tetragonal (P42/nmc) ZrO2 with Te on 12.5% of the cation sites, stress-free, one quasi-random Zr28Te4O64 cell by HSE06 on r2SCAN+rVV10 geometries (remark: the same calculation in r2SCAN+rVV10 missed its lab check) -> energy referenced to the polar Pca21 structure 61.1 meV per formula unit
α-cristobalite SiO2(101) slab bearing 4.9 single silanols (≡Si-OH) per square nanometer of surface, gain peak (mostly the antisymmetric N-H stretch of NH2 bonded to Hf) in the infrared difference spectrum (after less before, reacting groups only, field normal to the surface, 20 cm-1 line width) of the step O-HfCl3* + NH3 → O-HfCl2(NH2)* + HCl (earlier: HfCl4 binds at O-H and loses Cl as HCl), computational cell 1.6 nm² in area by r2SCAN+rVV10 (remark: such values missed their lab check in r2SCAN+rVV10; the product may have lower forms) -> harmonic frequency 3565 1/cm
adsorbed HfCl4 on Si(111):F with every surface Si site bearing one F, coverage 0.87 per nm², reacted: split into HfFCl3 (with F from the surface, on F) and Cl (on Si), 1 Hf-Cl bond opened by ωB97M-V//r2SCAN+rVV10 (remark: not checked against measurements; an idealized termination; other products may be lower) -> energy change on reactive adsorption of the gas-phase molecule (negative if exothermic) -0.60 eV
aluminum nitride (AlN), Ba-for-Al substitution, defect charge of -1 by DFT-HSE06 (remark: from a small supercell, whose images affect the defect strongly) -> Ba–N distance to the 3 nearest N neighbors 2.35 Å, radial force constant k_r between Ba and each of its 3 nearest N neighbours 9.1 eV/Å², 4th shortest Ba–N interatomic distance 2.46 Å, bond-stretching force constant k between Ba and its 4th closest N atom 6.8 eV/Å²
MoI4 on the Si-terminated (110) surface of Mo5Si3 by RPBE//rev-vdW-DF2 (remark: the same calculation in rev-vdW-DF2 missed its lab check on binding energies; some starts fell apart, so it may be short-lived) -> harmonic Gibbs free energy of adsorption at 10 Pa and 200 °C -0.22 eV, harmonic Gibbs free energy of adsorption at 10 Pa and 300 °C 0.08 eV, harmonic Gibbs free energy of adsorption at 10 Pa and 400 °C 0.37 eV
an O vacancy near the interface of amorphous HfO2 on amorphous InGaZnO4, 0.0 Å into the amorphous HfO2 from interface 1, total charge +1, reaction: H in the O vacancy → the vacancy + H on a nearby anion by HISS (remark: one path at one site in one model; an end point may not be fully relaxed; may include a change elsewhere in the stack; the path dips below its start; not checked against measurements) -> energy change of the reaction (products minus reactants) 0.00 eV
interstitial N2 in a-InGaZnO with In:Ga:Zn = 1:2:1, next to a cavity, relaxed structure at charge 0: N2 molecule bound to In through one N at 2.50 Å, other N not metal-bound, E_F at CBM, vs. N2(g) by HISS (remark: a learned potential made the glass; not checked against measurements; without dispersion; one site in one model) -> E^f (q = 0) 0.60 eV
amorphous InGaZnO4, In atom (with a share of the trapped electrons; neighbours O at 2.18, 2.24 and 2.40 Å; nearest metal Ga at 2.77 Å; 2.56 Å from the defect) at an O vacancy holding one H (charge -1; as H on metal; the missing O was bonded to 1 In, 1 Ga and 1 Zn; nearest metals Ga at 1.8 Å, Zn at 2.1 Å, In at 2.6 Å, Zn at 2.7 Å and Zn at 3.3 Å) by LAK ΔSCF on r2SCAN geometries (remark: not checked against measurements; a learned potential made the glass; it may ionize in a larger cell; metals trap two of the electrons, and in HSE06 such forms are almost never as stable as charge +1; includes a lasting rearrangement of the glass; without the cell's charged background, about 0.2 eV higher per unit of positive charge) -> In 3d binding energy relative to the average for indium in the defect-free film -0.20 eV
bare Ru(0001) surface, TiCl4 adsorbed on a full inhibitor layer of aniline (bound by aniline → C6H6N* + ½ H2; 1.9 per nm²), less one molecule per cell,, 1.57 nm² of surface per supercell by transition-state theory on r2SCAN+rVV10 (remark: not checked against measurements; with estimated vibrations) -> activation energy for molecular desorption from the Arrhenius equation at 250 °C 3.37 eV, log₁₀ of the Arrhenius prefactor for desorption of the intact molecule, in s⁻¹, at 250 °C 17.5, log10 of the rate constant for non-dissociative desorption in s⁻¹ at 150 °C -22.6, log10 of the rate constant for non-dissociative desorption in s⁻¹ at 250 °C -14.9, log10 of the rate constant for non-dissociative desorption in s⁻¹ at 350 °C -9.7
oxygen adatom on the clean InP (110) surface, θ = 0.68 nm⁻² by r2SCAN+rVV10 (remark: this method missed its lab check) -> electronic adsorption energy ΔE_ads, exothermic negative -4.54 eV, E_ads (vs. ½ O2) -1.71 eV
monoclinic hafnium oxide (P21/c), C-for-O substitution, on O bonded to 3 Hf at 2.08 Å on average, magnetization 1 μB per cell at charge +5 and 0 μB per cell at charge +4 by DFT-r2SCAN (remark: it has rearranged away from the named sites; one charge is never the lowest (negative U); such energies were too low in their lab check) -> vertical PL energy, conduction band electron captured by the defect at q = +5 1.12 eV
w-Al0.75Sc0.25N:In with In at 4.17% of cation sites, cell and ions relaxed to zero stress, single Al34Sc12In2N48 SQS cell by DFT-r2SCAN (remark: not checked against measurements) -> lattice parameter a 3.237 Å, lattice parameter c 5.055 Å
NH* on Ni-terminated δ-Ni2Si(100) (b < a < c), slab area 1.05 × 10⁻¹⁴ cm² per cell by rev-vdW-DF2 -> work function at a coverage of 7.6 per nm² 3.93 eV, average Bader charge per adsorbate at a coverage of 7.6 nm⁻² -1.15 e
4H-SiC:As (P63mc, [As] = 1.0×10²¹ cm⁻³, 2.08% of C sites), ordered array of neutral impurities on hexagonal (h) sites, 4 nearest-neighbor Si, pure host's r2SCAN lattice, local symmetry 3m, spin-orbit coupling neglected by LAK on r2SCAN geometries (remark: the same calculation in HSE06 missed its lab check; another form is close in energy, and other methods may prefer it) -> calculated ΔE_g on doping (host-like band edges) -0.148 eV
a shorted capacitor of polar (Pca21) Hf0.5Zr0.5O2 (001) between W(110) electrodes, 8 cation planes thick, ordered alloy, bcc W strained to fit the film, abrupt single-domain model, polarization counted from cubic fluorite, with La in place of all the outermost cations and 1/2 O removed for each outermost cation at its top interface, polarized toward the top interface, at the interface that the polarization points away from by r2SCAN+rVV10 (remark: not checked against measurements) -> number of contacts per unit area between film O and electrode W atoms 18.9 per nm², shortest distance from a film oxygen atom to an electrode tungsten atom 2.07 Å, average O(film)–W(electrode) contact distance 2.18 Å, number of contacts per unit area between film Hf and electrode W atoms 15.1 per nm², shortest distance from a film hafnium atom to an electrode tungsten atom 2.93 Å, average Hf(film)–W(electrode) contact distance 3.51 Å
YNiGa (Pnma), DFT-r2SCAN optimised structure, b_0 < a_0 < c_0 by DFT-PBEsol -> ρ₀λ product along a (constant mean free path approximation) 14.7 ×10⁻¹⁶ Ω m², (ρ₀λ)_b, constant mean free path 12.7 ×10⁻¹⁶ Ω m², c-axis ρ₀λ figure of merit in the constant-mean-free-path approximation 22.8 ×10⁻¹⁶ Ω m², resistivity scaling figure of merit ρλ (constant-λ approximation, from orientation-averaged σ) 15.8 ×10⁻¹⁶ Ω m²
reactant complex of the gas-phase protolysis Ir(MeCp)(cod) + CH3OH → Ir(CH3O)(cod) + MeCpH, singlet; MeCpH: 1-methylcyclopentadiene, cod: 1,5-cyclooctadiene by ωB97X-D3(BJ) -> Ir–C distance (bond broken in the reaction) 2.20 Å, MBO of the Ir–C bond that breaks in the reaction 1.97, H–O distance (bond broken in the reaction) 0.97 Å, MBO of the H–O bond that breaks in the reaction 0.89, Ir–O distance (bond formed in the reaction) 3.61 Å, iridium-oxygen bond order from Mayer analysis for the bond that the reaction forms 0.03
fluorine incorporated in place of oxygen in an amorphous oxide of In, Ga and Zn in the atomic ratio 1:4:1, in place of O that was bonded to Zn at 1.96 and 1.98 Å, Ga at 2.02 Å and In at 2.17 Å, Fermi energy at the conduction band edge, with respect to ½F2 and ½O2 by HISS (remark: a learned potential made the glass; not checked against measurements; one site in one model) -> E^f (q = +1) -0.17 eV, E^f (q = -1) -0.47 eV
HBr + Al(OH)2(SbH2)(H2O) → AlBr(OH)2(H2O) + SbH3 (in water), 1 M in pure H2O, no dissociation, no explicit solvent waters by PBE0-D3(BJ)/SMD//B3LYP-D4 (remark: checked against only a few measurements) -> G(products) − G(reactants) at 25 °C -114.2 kJ mol⁻¹
a free-standing (001) film of 6 cation layers cut from polar orthorhombic (Pca21) Hf0.5Zr0.5O2, polar axis c, Hf and Zr in alternate planes, 1×2 cell, with 1 × (O²⁻ added on the positive face and O²⁻ taken off on the negative face) per 53 Å² cell by HSE06 on r2SCAN+rVV10 geometries (remark: not checked against measurements; it may have no barrier to the lower form; rough, as the bare film leaves this phase; only metastable) -> energy change ΔE on adding charges to the faces of the bare film, per pair (negative if exothermic) 2.424 eV
bare monoclinic ZrO2(-111), O atom (bonded to C; one of 3 alike) of intact adsorbed Mo(CO)6, coverage 0.75 per nm² by PBEsol ΔSCF on r2SCAN+rVV10 geometries (remark: its lab check passed, but had no case like this) -> BE(O 1s) relative to E_vac of the surface prior to adsorption (single-line experimental calibration) 538.14 eV, O 1s CLS relative to the substrate component 2.80 eV
pristine Mo(110), surface Mo atom (bonded to 10 Mo, and to C of the adsorbate; level with the adsorbate-free surface's top heavy atom; one of 3 alike) beside the adsorbed product of the step SiMe3* → SiMe2* + Me* (earlier: SiMe3(NMe2) dissociates at its bond to NMe2), θ = 0.89 nm⁻² by r2SCAN on r2SCAN+rVV10 geometries (remark: the product may have lower forms) -> Q_Bader of Mo (ground state) 0.11 e, q_Bader(Mo) with the core hole (hole charge included) -0.32 e, highest minus lowest initial-state Mo 3d5/2 core-level shift (CLS) among like atoms 0.21 eV
Ta substituting for Cu in amorphous Cu50Ta50, average over sites by RPBE on r2SCAN geometries (remark: not checked against measurements; a learned potential made the glass; only 2 sites gave a value) -> substitutional formation energy referenced to bulk Ta and bulk Cu 0.58 eV
rutile PtO2 (P42/mnm), r2SCAN structure by r2SCAN + spin-orbit coupling (remark: it has a gap, or nearly one, in some functional, so may be no metal; the lattice has imaginary phonons at 295 K in one or more functionals) -> ρ₀λ product along a (constant mean free path approximation) 51.1 ×10⁻¹⁶ Ω m², c-axis ρ₀λ figure of merit in the constant-mean-free-path approximation 54.4 ×10⁻¹⁶ Ω m², resistivity scaling figure of merit ρλ (constant-λ approximation, from orientation-averaged σ) 52.1 ×10⁻¹⁶ Ω m²
reaction Ir(EtCp)(cod)(g) + 67/4 O2(g) → Ir(s) + 15 CO2(g) + 7 H2(g) + 7/2 H2O(g), cod: 1,5-cyclooctadiene by ωB97M-V with measured sublimation enthalpies (remark: this method missed its lab check) -> reaction enthalpy at 298 K -69.67 eV
gas-phase fragmentation of the ZnClI⁻ anion to ZnCl⁻ and atomic iodine by ωB97M-V//ωB97X-D3(BJ) (remark: not checked against measurements) -> dissociation energy (T = 0 K) 2.26 eV
ordered Ge0.25Si0.75 (P-4m2), K-for-Ge substitution, chemically ordered alloy by DD-RSH-CAM (remark: this method missed its lab check) -> most positive stable charge 1 e, lowest thermodynamically stable charge state -1 e
first intermediate in the aqueous cleavage of the Si-O bond of SiF3-OAs(OH)2 (a cluster model of arsenic-doped oxide) by water (helped by H3PO4), 3 further explicit waters, etchant at 1 mol/L, associative path; at this point: adduct by ωB97M-V/SMD//B3LYP-D4 -> WBI(Si–O_leaving) 0.73, intrinsic atomic orbital (IAO) charge on the Si center 2.01 e, IAO partial charge of the leaving oxygen atom -0.97 e
In-Ga-Zn oxide (amorphous, 2:1:1 metal atomic ratio), O atom (bonded to 2 In, 1 Ga and 1 Zn; 3.76 Å from the defect) at interstitial H (charge -1; as H on metal; nearest metals Ga at 1.6 Å, In at 2.1 Å, Ga at 2.9 Å, Ga at 3.3 Å and Ga at 3.7 Å) by DFT-r2SCAN (remark: such values missed their lab check; a learned potential made the glass; usually not the lowest form at this charge; includes a lasting rearrangement of the glass) -> ¹⁷O quadrupolar coupling constant C_Q -2.02 MHz, EFG tensor asymmetry 0.66
Cl-loss channel forming SnFCl2⁻ in DEA to gaseous SnFCl3 by CCSD(T)//ωB97X-D3(BJ) (remark: not checked against measurements) -> thermochemical onset at 0 K -0.53 eV
Au_5/ML-WSe2 (ML = monolayer), not reacted with the substrate by DFT-PBEsol (remark: the same calculation in r2SCAN+rVV10 missed its lab check; the flat form isn't level) -> energy of the heaped or upright form less the flat-lying form -0.15 eV
aqueous conversion of [Fe(C6H5O7)(H2O)3]⁻ (octahedral, quintet, ligand bound by 1 alcohol OH and 2 carboxyl O, protonated at coordinated alcohol O) to [Fe(C6H5O7)(H2O)4]⁻ (octahedral, quintet, ligand bound by 2 carboxyl O, protonated at alcohol O), balanced by liquid water; ligand, in any protonation state: citrate by ωB97M-V/SMD//B3LYP-D4 with no outer waters (remark: not checked against measurements) -> standard Gibbs energy change at 25 °C 39.3 kJ mol⁻¹